Computed values

We ran r2SCAN+SOC on Ac2S2Te (space group P-3m1, no. 164) and found that its E_form is -2.4 eV per atom.
When AlCu7 (space group R-3m, no. 166) is calculated with HSE06 (remark: doubtful: it includes the strain energy of another functional's geometry), the E_form is 0.0 eV per atom.